First-principles data

Compound	Case	Method	Remark	Density of states at the Fermi level in cation plane 1 [per eV per cation]	Density of states at the Fermi level in cation plane 2 [per eV per cation]	Density of states at the Fermi level in cation plane 3 [per eV per cation]	Density of states at the Fermi level in cation plane 4 [per eV per cation]	Density of states at the Fermi level in cation plane 5 [per eV per cation]	Density of states at the Fermi level in cation plane 6 [per eV per cation]
short-circuited IrAl/PbTiO3/IrAl (001) heterostructure with Ir-terminated IrAl and with PbTiO3 in the tetragonal P4mm phase	tFE = 17 cation layers, TiO2-terminated, IrAl (CsCl type) strained to the FE lattice, sharp interfaces, single domain, layer index starting at the interface at the tail of P	r2SCAN+rVV10	not checked against measurements; the electrode is strained by up to 8.3%	0.16	0.014	0.0069	0.00038	0.00023	1.1e-05